First-principles data

formula & symmetry & system & theory & remark & result \\
\hline
NiAs-type CoSb(11-20) slab & P63/mmc & 7.6 Å film & r2SCAN+rVV10 & - & DOS within ~0.4 eV of E_F 1.132 states/eV per atom \\
rhombohedral HgMgS2(11-20) slab & R-3m & 5.9 Å film & PET-OMat-S+D3(BJ) (machine-learned potential) & - & surface energy per unit area 0.5 J m⁻² \\
D011 Al3Ni & - & Sn_Ni, 1 in 8 & BEEF-vdW & doubtful: it includes the strain energy of another functional's geometry & ΔE_sub 3.7 eV \\
rhombohedral S4Se4Sn3W & R3m & - & rev-vdW-DF2 & - & DOS within ~0.4 eV of E_F 0.440 states/eV per atom \\
orthorhombic MgO4S & Pmn21 & V_O^× (site 1 of 3), 24-atom cell & HISS & - & calculated largest gap near E_F 8.083 eV; calculated electronic gap between occupied and empty levels 8.083 eV \\
Mg3Zn3S4Se2 & Cm & - & MACE-MPA-0 (machine-learned potential) & - & G_VRH 22.83 GPa; Young's modulus E in the Hill approximation 60.43 GPa; Poisson's ratio (Voigt–Reuss–Hill average) 0.324 \\
rhombohedral La2O6SnSr & R3 & - & DFT-HSE06 & - & unit-cell parameter a 5.959 angstrom; lattice parameter c 15.38 angstrom; mass density 6.112 g/cm³; nearest-neighbor distance averaged over all atoms 2.188 angstrom; average distance between La and its 6 nearest neighbours 2.427 angstrom \\
tetragonal As3In6PSb2 & P-4m2 & - & r2SCAN+D3(BJ)-ATM & - & calculated electronic gap between occupied and empty levels 0.023 eV \\
Gd2S3-type O3Y2(001) slab & - & 19.2 Å film & DFT-r2SCAN & - & ionization potential (IP) 4.1 eV \\
Fe3Co4Al & P4/mmm & Zn substituting for Co, 1 in 16 & DFT-r2SCAN & - & DOS within ~0.4 eV of E_F 0.281 states/eV per atom; spin polarization near E_F 0.34 %; net spin magnetic moment per cell 58.41 μB; maximum site-projected spin moment 3.015 μB \\
orthorhombic AlOZr3 & Cmcm & - & HSE12s & - & calculated band gap 0.0 eV \\
monoclinic Nb2Ni7(001) slab & C2/m & 17.6 Å film & rMS-RPBEl & doubtful: it includes the strain energy of another functional's geometry & surface energy per unit area 2.5 J m⁻² \\